First-principles data

Fe2CrO5 [C2/c, no. 15], neutral iron vacancy, 48-atom cell / HISS (remark: doubtful: the cells may be in different spin or electronic states, so their differences needn't come from the stated change) / net spin magnetic moment per cell 2 μ_B / maximum spin magnetic moment on a single atom 2.574 μ_B
MoSn2O6 [P42/mnm, no. 136], sulfur incorporated on the oxygen sublattice (site 1 of 2), 1 in 24 / r2SCAN meta-GGA / net spin magnetic moment per cell 8 μ_B / maximum spin magnetic moment on a single atom 1.355 μ_B
ScGe2TaO8 [I-4m2, no. 119], neutral germanium vacancy (site 1 of 2), 24-atom cell / DFT-LDA / net spin magnetic moment per cell 4 μ_B
sphalerite zinc telluride, ruthenium incorporated on the zinc sublattice, 1 in 16 / GGA-PBEsol / net spin magnetic moment per cell 2 μ_B / maximum spin magnetic moment on a single atom 1.109 μ_B
Ag4TeO4S [P213, no. 198], manganese incorporated on the silver sublattice (6-fold site), 1 in 16 / PBE0 / net spin magnetic moment per cell 4 μ_B / maximum spin magnetic moment on a single atom 4.472 μ_B
Ni3Zn2O8 [C2/m, no. 12], sulfur incorporated on the oxygen sublattice (next to 3 Ni), 12.5% S / PBEsol+SOC (remark: doubtful: the moment doesn't fit the electron count, so bands are partly filled on this k-mesh) / net spin magnetic moment per cell 0.864 μ_B / maximum spin magnetic moment on a single atom 0.459 μ_B / largest orbital moment magnitude on any atom 0.051 μ_B
chalcopyrite silver aluminium telluride, vanadium incorporated on the silver sublattice, 1 in 8 / r2SCAN meta-GGA / net spin magnetic moment per cell 4 μ_B / maximum spin magnetic moment on a single atom 3.086 μ_B
Fe5Al8 [I-43m, no. 217], palladium incorporated on the aluminum sublattice (12-fold site), 1 in 16 / GGA-PBEsol (remark: doubtful) / net spin magnetic moment per cell 15.3 μ_B
Zn3Ga2Si3N8 [Cmm2, no. 35], antimony incorporated on the zinc sublattice (4-fold site), 1 in 6 / GGA-PBEsol (remark: doubtful) / net spin magnetic moment per cell 0.109 μ_B / maximum spin magnetic moment on a single atom 0.011 μ_B
Hf3TiS5Se3, neutral selenium vacancy (site 1 of 3) in a sheet, 36-atom cell / GGA-PBEsol (remark: doubtful: the moment doesn't fit the electron count, so bands are partly filled on this k-mesh) / net spin magnetic moment per cell 1.491 μ_B / maximum spin magnetic moment on a single atom 0.339 μ_B
Cu2CdSiS4 [Pmn21], Br substituting for S (site 2 of 3), 1 in 16 / GGA-PBEsol / net spin magnetic moment per cell 0.926 μ_B / maximum spin magnetic moment on a single atom 0.219 μ_B
strontium scandate [Fd-3m, no. 227], mercury incorporated on the scandium sublattice, 1 in 8 / r2SCAN meta-GGA / net spin magnetic moment per cell 1 μ_B / maximum spin magnetic moment on a single atom 0.207 μ_B
BiAsSe3 [R3m], Ni substituting for As, 1 in 7 / r2SCAN+rVV10 (remark: doubtful: the moment doesn't fit the electron count, so bands are partly filled on this k-mesh) / net spin magnetic moment per cell 2.036 μ_B / maximum spin magnetic moment on a single atom 1.351 μ_B
RbPbAs [P63mc, no. 186], gold incorporated on the lead sublattice, 1 in 8 / r2SCAN meta-GGA (remark: doubtful: the moment doesn't fit the electron count, so bands are partly filled on this k-mesh) / net spin magnetic moment per cell 0.556 μ_B / maximum spin magnetic moment on a single atom 0.085 μ_B
Zn2BiVO6 [P-1], Ti substituting for Bi, 1 in 4 / vdW-DF-cx / net spin magnetic moment per cell 1 μ_B / maximum spin magnetic moment on a single atom 0.720 μ_B
SrCoZnP [P4/nmm], neutral P vacancy, 32-atom cell / GGA-PBEsol (remark: doubtful) / net spin magnetic moment per cell 0.000 μ_B
Sr3Cd2P4 [C2/m, no. 12], silicon incorporated on the phosphorus sublattice (8-fold site), 1 in 16 / HSE06 hybrid DFT (remark: doubtful) / net spin magnetic moment per cell 0.500 μ_B / maximum spin magnetic moment on a single atom 0.089 μ_B
Sc4C3 [I-43d, no. 220], iron incorporated on the scandium sublattice, 1 in 16 / r2SCAN meta-GGA / net spin magnetic moment per cell 3.074 μ_B / maximum spin magnetic moment on a single atom 2.251 μ_B
SrAuAs [P63/mmc, no. 194], germanium incorporated on the arsenic sublattice, 1 in 8 / MS-PBEl (remark: doubtful: the moment doesn't fit the electron count, so bands are partly filled on this k-mesh) / net spin magnetic moment per cell 0.553 μ_B / maximum spin magnetic moment on a single atom 0.046 μ_B
La6Al2NO [Fm-3m, no. 225], iron incorporated on the aluminum sublattice, 1 in 8 / GGA-PBEsol (remark: doubtful) / net spin magnetic moment per cell 2.423 μ_B
LiNbO3-type zinc tin trioxide, gold incorporated on the tin sublattice, 1 in 8 / TASK / net spin magnetic moment per cell 0.996 μ_B / maximum spin magnetic moment on a single atom 0.445 μ_B
Bi4V2O11 [P-1, no. 2], tungsten incorporated on the vanadium sublattice, 1 in 4 / GGA-PBEsol / net spin magnetic moment per cell 1 μ_B
LiBrF4 [I-4, no. 82], neutral fluorine vacancy, 48-atom cell / PBEsol+SOC / net spin magnetic moment per cell 0.993 μ_B / maximum spin magnetic moment on a single atom 0.427 μ_B / largest orbital moment magnitude on any atom 0.020 μ_B
zinc molybdenum oxide [P2/c, no. 13], sodium incorporated on the molybdenum sublattice, 1 in 4 / r2SCAN meta-GGA / net spin magnetic moment per cell 5 μ_B / maximum spin magnetic moment on a single atom 0.958 μ_B